DFT results

Crystal	Case	Theory	Remark	Result
amorphous In-Ga-Zn-O (In:Ga:Zn = 3:2:1)	Ga atom (with a share of the trapped electrons; neighbours O at 1.89, 1.91 and 1.94 Å; nearest metal Zn at 2.70 Å; 1.74 Å from the defect) at an O vacancy (charge 0; the missing O was bonded to 2 In, 1 Ga and 1 Zn; nearest metals Zn at 1.7 Å, Ga at 1.7 Å, In at 2.6 Å, In at 3.0 Å and In at 3.7 Å)	HSE06 ΔSCF on r²SCAN geometries	not checked against measurements; a learned potential made the glass	Ga 2p chemical shift in binding energy, referenced to the average of all Ga sites in the defect-free film -0.78 eV
α-AlF3(01-12) with one added AlF3 unit	ligand transfer F* + SiCl2(CH3)2 → Cl* + SiFCl(CH3)2, which hands Cl to the added Al atom (originally bonded to 5 F), 1.92 nm² cell	ωB97M-V//r²SCAN+rVV10	not checked against measurements	ΔE_ads before reaction (negative if bound) -0.95 eV; ΔEr from isolated reactants to desorbed products -0.17 eV; ΔE from separated reactants to adsorbed products, prior to desorption -1.55 eV; desorption energy of the product molecule 1.38 eV
non-polar orthorhombic (Pbcn) HfO2 with uncompensated vacancies on 4.69% of the O sites	stress-free, Hf32O61 cell	HSE06 on r²SCAN+rVV10 geometries	not checked against measurements	offset of the highest occupied level from that of the polar Pca2_1 phase, aligned at the anions -0.08 eV; conduction-band-minimum shift from the polar Pca21 phase's value, anion-aligned 0.01 eV
layered hexagonal GaN alloyed with La (33.3% of the cation sublattice), flat layers imposed	in-plane lattice fixed to that of wurtzite (0001) at 0% biaxial strain, one Ga32La16N48 special quasirandom structure	HSE06 on r²SCAN+rVV10 geometries	not checked against measurements	energy relative to the wz film 287.2 meV per formula unit
B segregated at the Σ7 (321)[-111] symmetric tilt grain boundary in fcc Rh	Γ = 1/0.81 atoms/nm²	r2SCAN	only its sign was checked against measurements; the host has moments that may be an artifact	Rice-Wang change in work of separation per solute atom, solute left in its as-cleaved position (negative if embrittling) 0.28 eV; ΔW_sep (solute at its as-cleaved surface site) 0.06 J/m2
the gas-phase dissociative ionization e⁻ + W(NMe2) → W + NMe2⁺ + 2 e⁻	-	r²SCAN-D4//ωB97X-D3(BJ)	not checked against measurements; includes a large, rough spin-orbit shift; a ground state's spin is unsure; the ion is taken intact, though it has a lower isomer	reaction threshold energy from thermochemistry at 0 K 11.62 eV
the gas-phase oxygen transfer MoO3 + CO → MoO2 + CO2	-	PBE0-D3(BJ)//ωB97X-D3(BJ)	the same calculation in ωB97M-V missed its lab check on activation energies	activation enthalpy at 298 K relative to the separated reactants on the triplet surface 132.8 kJ mol⁻¹
amorphous In-Ga-Zn-O (In:Ga:Zn = 1:1:2)	O atom (neighbours Zn at 1.94 Å (which has 4 O), In at 2.13 Å (5 O), In at 2.27 Å (4 O), In at 2.38 Å (5 O); 3.78 Å from the defect) at an O vacancy (charge 0; the missing O was bonded to 2 In and 1 Ga; nearest metals In at 2.0 Å, In at 2.4 Å, Ga at 2.6 Å, Zn at 3.1 Å and In at 3.8 Å), convolved with a 1 eV broadening function, energies calibrated on the observed peak of ZnO	LAK with a full core hole on r²SCAN geometries	such values missed their lab check; a learned potential made the glass	O K-edge absorption onset at a cross section of 0.25 Mb 531.11 eV; centroid energy of the O K-edge absorption spectrum between 528 and 548 eV 538.10 eV; photon energy of the 1st of 3 absorption maxima at the oxygen K edge 532.6 eV; photon energy of O K-edge absorption peak 2 of 3 534.3 eV; O K-edge absorption peak energy (3rd of 3 peaks) 537.5 eV
thermal ALD of Al3Ti on Al-terminated Al3Ti(110) from TiCpCl3, then AlCl3, then H2	doses: 10 Pa for 2 s then 100 Pa for 10 s then 100 Pa for 10 s, with 5 s purges	a mean-field microkinetic model on rev-vdW-DF2 (worse than guessing on published processes)	this model missed its lab check; the model has no sink for the precursor's carbon, so any that stays limits growth; etching, with solid C favoured; that may be false, as this functional puts deposition too far uphill; the amount may depend on the film's assumed reach	net number of Al atoms deposited per unit area per cycle at 400 °C -11 atoms/nm²; net number of Ti atoms deposited per unit area per cycle at 400 °C -3.8 atoms/nm²
free-standing HfO2 slab (parent phase: polar orthorhombic Pca21, orientation: (011), cation layers: 8)	polar axis along c, 2 O per surface replaced by 2 F each, per 37 Å² cell	r²SCAN+rVV10	not checked against measurements	projection of the mid-slab polar displacement onto its bulk direction, normalized by the bulk magnitude 66 %; size of the in-plane polar shift between the cation and anion sublattices in the middle of the film 0.198 Å; u_cation − u_anion at the slab center, projected on the normal pointing to the positive face 0.072 Å
dried amorphous SiO2 substrate with exposed, strained silicon sites and 1.4 × 10¹⁴ free OH groups per cm²	C atom (bonded to 3 H and C) of intact adsorbed EtSH, surface coverage 0.69 nm⁻²	r²SCAN on r²SCAN+rVV10 geometries	one small patch, and a learned potential made the glass; the surface is metastable, as it has a lower form; at best metastable, as a reacted form is lower	Bader atomic charge q(C) in the electronic ground state -0.01 e; final-state Bader charge of C, including the core-hole charge -1.13 e; increase in the adsorbate's Bader electron population with the core hole (an overestimate of the charge transfer) 0.08
isolated neutral Ar–Ta atom pair	lowest unrestricted SCF solution located	scalar-relativistic r²SCAN	-	⟨S²⟩ value at R = 1.3 Å 3.76; ⟨S²⟩ value at R = 1.4 Å 3.76; ⟨S²⟩ value at R = 1.5 Å 3.77; ⟨S²⟩ value at R = 1.6 Å 3.77; ⟨S²⟩ value at R = 1.8 Å 3.79; ⟨S²⟩ value at R = 2 Å 3.78